Calculated properties

PBEsol predicts that Ni3Co3Al2 (P-6m2) has a net magnetic moment of 0.6 μB/atom.
MACE-MPA-0 (machine-learned potential) predicts that B2NP (Cm) has a volume of 10 Å³/atom.
LDA predicts that an ultrathin sheet of WSe2 (at the lattice parameters of WS2) has a theoretical band gap of 1.4 eV.
LDA predicts that AgAlC2O6 (R-3) (remark: doubtful) has a mean electron effective mass of 1.28 m_e.
PBEsol gives Ag3AuCu2Sn2 (Amm2) a theoretical band gap of 0.0 eV.
mBJ gives MgLaYO4 (I4mm) (on the lattice of MgLaScO4) a mean electron effective mass of 0.92 m_e.
PBEsol predicts that Zn2SiGeN4 (Pc) (ε_biax = -2% in the (001) plane) has a longest distance from Zn to its first shell of neighbours of 2.043 Å and a strain normal to the (001) plane of 1.547 %.
WC predicts that AlCu3 (Pmm2) has a theoretical band gap of 0.0 eV.
PBEsol predicts that Au3PdSn4 (P-3m1) has a formation energy of -0.3 eV/atom.
PBEsol predicts that Nd2NiSi3 (P-6m2) has a lattice constant a of 3.997 Å, a lattice constant c of 8.218 Å, a density of 6.302 g/cm³ and a mean distance to the nearest neighbour of 2.556 Å.
HSE06 predicts that ordered In0.75Al0.25N (P3m1) has a theoretical band gap of 1.2 eV.
PBE predicts that ordered Ge2.5Si0.5N4 (F-43m) (ε_biax = -1% in the (001) plane) has an energy relative to the unstrained cell of 2.721 meV/atom and a mean in-plane stress, positive in tension of -4.264 GPa.
r2SCAN+rVV10 gives Sn2Si5Ge7 (Imm2) (43% unlike-species pairs, Imm2 ordering) a volume of 23 Å³/atom.
PBEsol gives CaZnSeTe (R3m) a theoretical band gap of 0.6 eV.
PBE+D3(BJ) predicts that AlBNP (P-6m2) (ε_biax = +0.75% in the (0001) plane) (remark: without LO-TO splitting) has a highest zone-center phonon frequency of 994 cm-1.
rev-vdW-DF2 predicts that Mo4S6SeTe (P3m1) (remark: doubtful: the gap is so narrow that the bands may be inverted) has a hole mass (harmonic mean over directions) of 1.073 m_e.
PBEsol gives an ultrathin sheet of NaScI4 a mean distance to the nearest neighbour of 2.902 Å, a height between the outermost atoms of 3.373 Å, a lattice constant a of 4.192 Å, a lattice constant b of 7.717 Å and a mean distance from the Sc site to its 6 nearest neighbours of 2.885 Å.
r²SCAN predicts that L10 PdAu has a density of 15.54 g/cm³ and a mean distance to the nearest neighbour of 2.840 Å.
r2SCAN+rVV10 predicts that MoTaS4 (P-6m2) (P = 1 GPa) has a theoretical band gap of 0.0 eV.
PET-OMat-S (machine-learned potential) gives CoPtSi4 (R-3m) an elastic constant C44 of 31.23 GPa, a Poisson's ratio (Hill average) of 0.374, a longitudinal speed of sound in a polycrystal of 5.453 km/s, a transverse speed of sound in a polycrystal of 2.445 km/s and an elastic Debye temperature of 336.6 K.
r²SCAN predicts that NaCdVF6 (P-31c) has a net magnetic moment of 0.2 μB/atom.
LDA gives double perovskite Ba2YNbO6 (remark: doubtful) a hole mass (harmonic mean over directions) of 1.373 m_e.
PET-OMat-S (machine-learned potential) predicts that TiMo3Fe8 (P3m1) (-1% strain applied along the [0001] axis) has an energy relative to the unstrained cell of 0.821 meV/atom and a uniaxial stress, positive in tension of -2.187 GPa.
SCAN predicts that FeTaS2Te2 (P-6m2) has a net magnetic moment of 0.4 μB/atom.
PBE+D3(BJ) gives WMoS3Se (P3m1) (ε_biax = -2.25% in the (0001) plane) an energy relative to the unstrained cell of 16.99 meV/atom and a mean in-plane stress, positive in tension of -6.780 GPa.
revPBE predicts that AlLuO3 (P3m1) has a theoretical band gap of 2.4 eV.
PET-OMat-S (machine-learned potential) gives In2Ga2AlSb5 (R3m) a bulk modulus of 42 GPa.
PBEsol predicts that HfSiO4 (P-6m2) (ε_biax = -2% in the (10-10) plane) has an energy relative to the unstrained cell of 6.214 meV/atom and a mean in-plane stress, positive in tension of -2.125 GPa.
rev-vdW-DF2 gives GeBi2Sb2S7 (P3m1) a hole mass (harmonic mean over directions) of 0.413 m_e.
PBE predicts that an ultrathin sheet of Al4Te2SeS (remark: doubtful) has an ionization energy of 5.2 eV.
PBEsol gives Sc3Ga2AlN6 (Cm) a mean electron effective mass of 0.41 m_e.
r²SCAN predicts that InGaAl4As6 (C222) has a mean electron effective mass of 0.12 m_e.